DFT results

We ran MACE-MPA-0 (machine-learned potential) on Ti3Co2Cu3 (space group P-62m) and found that its cell volume per atom is 13.6 Å^3/atom. We ran PET-OMat-S (machine-learned potential) on SnB2Te4 (space group I422) and found that its cell volume per atom is 27.4 Å^3/atom. When MnAu3 (space group Pm-3m) is calculated with revTPSS (remark: not the ground state), the cell volume per atom is 16.6 Å^3/atom. When Mn5Fe4Pd (space group P4/mmm) is calculated with WC, the cell volume per atom is 11.5 Å^3/atom.